r²SCAN predicts that rhombohedral tantalum tungsten molybdenum phosphide TaWMoP3 (R3, No. 146) (remark: doubtful: it includes the strain energy of another functional's geometry) has an E_form of -0.7 eV per atom.
PET-MAD-S 1.6 (machine-learned potential) gives trigonal ordered Cd0.5Hg0.5Te (P3m1, No. 156) (P3m1 ordering, 25% unlike pairs) an E_form of -0.4 eV per atom.
MACE-MPA-0 (machine-learned potential) predicts that trigonal AlAsIn2P2 (P3m1, No. 156) has a softest optical mode frequency at q = 0 (negative if unstable) of 51.13 cm^-1.
r²SCAN+D4 gives rhombohedral AuInSSe (R3m, No. 160) (at 6 GPa) an electronic DOS in a window of about ±0.2 eV centered on the Fermi energy of 0.385 states/eV per atom and an average Fermi velocity of 5.522 10⁵ m/s.
PBEsol gives rhombohedral GeO4Zr (R-3m, No. 166) (lattice fixed to that of HfZrO4) a nearest-neighbor distance averaged over all atoms of 2.144 Å and an average of the 8 shortest interatomic distances from the Ge site of 2.148 Å.
SevenNet-l3i5 (machine-learned potential) gives antifluorite Li2S (Fm-3m, No. 225) ((110) in-plane biaxial strain of +1.2%) an E_strain of 1.183 meV atom⁻¹ and an average in-plane normal stress (+ tensile, − compressive) of 0.986 GPa.
SevenNet-0+D3(BJ) (machine-learned potential) gives ScNbO4 (P-4m2) an E_form of -3.0 eV per atom.
SCAN predicts that monoclinic NiPS3 (C2/m, No. 12) ((001) in-plane biaxial strain of -0.5%) has a calculated band gap of 1.6 eV. Measurements on unstrained NiPS3 (monoclinic, C2/m) find a band gap of 1.6 eV (approximate).
MACE-MPA-0 (machine-learned potential) predicts that monoclinic ordered Hf0.125Zr0.875N (C2/m, No. 12) ((001) in-plane biaxial strain of -1.5%) has an E_strain of 6.976 meV atom⁻¹ and an average in-plane normal stress (+ tensile, − compressive) of -6.220 GPa.
LDA predicts that monoclinic CO6Si2 (C2, No. 5) has a reciprocal of the direction-averaged inverse hole effective mass of 2.801 m_e, a G_VRH of 60.76 GPa and a Young's modulus (Voigt–Reuss–Hill average) of 146.8 GPa.
PBE gives MnFe2Si (R-3m) (-2% biaxial strain in the (11-20) plane) (remark: doubtful) an electronic DOS in a window of about ±0.4 eV centered on the Fermi energy of 0.731 states/eV per atom, a largest single-site spin moment (m_max) of 2.497 μB, an E_strain of 13.69 meV atom⁻¹ and an average in-plane normal stress (+ tensile, − compressive) of -10.37 GPa.
SevenNet-0 (machine-learned potential) predicts that rhombohedral Fe2Co3Pd3 intermetallic (R-3m, No. 166) has a softest optical mode frequency at q = 0 (negative if unstable) of 66.07 cm^-1.